First-principles data

HSE06 on r2SCAN geometries (VASP) run on indium antimonide (InSb) (F-43m, #216), aluminum replacing indium at the intrinsic stacking fault on the (111) plane, q = 0, with respect to the same defect in the bulk (remark: not checked against measurements) finished: site energy (0.5 Å from the fault's middle towards the cation face, in hexagonal stacking) = 0.012 eV, site energy (3.3 Å from the fault's middle towards the anion face, in hexagonal stacking) = 0.014 eV, site energy (4.3 Å from the fault's middle towards the cation face, in cubic stacking) = 0.002 eV
RPBE-D3//r2SCAN+rVV10 run on SiMe3(OH) adsorbed on a free monolayer of MoS2, coverage 0.72 × 10¹⁴ cm⁻², molecular state (remark: not checked against measurements) finished: adsorption energy (negative if bound) = -0.41 eV
DFT (PBEsol) run on anatase TiO2 with 2 Zn for Ti and 4 Ta for Ti in 12 formula units, lowest arrangement found, stress-free, space group P-1, the ideal anatase cell's axes a ≤ b, single domain at 0 K and fixed strain (remark: the same calculation in r2SCAN+rVV10 missed its lab check) finished: permittivity between fields of ±1 MV/cm (along b) = 44.4, polarization induced by 1 MV/cm (along b) = 3.84 μC/cm², energy density stored at 1 MV/cm (along b) = 1.91 J/cm³
LAK with a full core hole on r2SCAN geometries run on melt-quenched amorphous InGaZnO₄ (quench rate 3 K/ps), O atom (of a hydroxyl; neighbours Ga at 1.95 Å (which has 5 O), In at 2.14 Å (6 O); H at 0.982 Å; 0.98 Å from the defect) at interstitial H (charge +1; as a hydroxyl; nearest metals Ga at 2.3 Å, Ga at 2.7 Å, In at 2.8 Å, Zn at 2.9 Å and In at 3.0 Å), 1 eV smearing, energy calibration from the experimental ZnO peak position (remark: such values missed their lab check; a learned potential made the glass; includes a lasting rearrangement of the glass) finished: onset of the O K-edge absorption (where the cross-section reaches 0.25 Mb) = 533.53 eV, centroid of the O K-edge absorption (over 528 to 548 eV) = 539.66 eV, peak energy of the O K-edge absorption (1st of 2 peaks) = 535.8 eV, peak energy of the O K-edge absorption (2nd of 2 peaks) = 538.4 eV
harmonic transition-state theory on rev-vdW-DF2 run on CHCO(ads) → CH(ads) + CO(ads) on Pt(111) (remark: this method missed its lab check on barriers) finished: log10 of the forward rate constant in s⁻¹ (200 °C) = 6.0, log10 of the forward rate constant in s⁻¹ (300 °C) = 7.4, log10 of the forward rate constant in s⁻¹ (400 °C) = 8.3, log10 of the backward rate constant in s⁻¹ (300 °C, per site at unit coverages) = -1.9
r2SCAN meta-GGA run on amorphous phase of In-Ga-Zn-O with 1:3:2 cation stoichiometry, O atom (bonded to 1 In, 1 Ga and 3 Zn; 3.83 Å from the defect) at interstitial H (charge -1; as a hydroxyl; nearest metals Zn at 2.6 Å, Ga at 2.6 Å, Ga at 2.7 Å, In at 3.3 Å and In at 3.3 Å) (remark: such values missed their lab check; a learned potential made the glass; metals trap two of the electrons, and in HSE06 such forms are almost never as stable as charge +1) finished: quadrupole coupling C_Q of ¹⁷O = 1.95 MHz, field-gradient asymmetry η = 0.35
r2SCAN+rVV10 run on single Cu atom adsorbed on the H-passivated Ge(100)-2×1 surface with one H per dimer atom (remark: this method missed its lab check on metal adatoms; the adatom is metastable, as it's lower once it enters or rearranges the surface) finished: adsorption energy from the free atom (negative if bound) = -1.730 eV
transition-state theory on optB88-vdW//r2SCAN+rVV10 run on clean ruthenium (0001) surface, reaction HfCp(NMe2)3 → C11H22HfN3* + H* (by C-H scission; HfCp(NMe2)3 = (cyclopentadienyl)tris(dimethylamido)hafnium) at a full inhibitor layer of 3-hexyne (bound by hexyne → C6H9* + ½ H2; 3.2 per nm²), 1.57 nm² supercell, gas pressure 10 Pa (remark: not checked against measurements; a product has no bond to the surface, and might desorb; assumes that the H is carried off; with estimated vibrations) finished: log10 of the net rate per site in s⁻¹, ignoring competing reactions (150 °C) = -17.5, log10 of the net rate per site in s⁻¹, ignoring competing reactions (250 °C) = -15.5, log10 of the net rate per site in s⁻¹, ignoring competing reactions (350 °C) = -14.1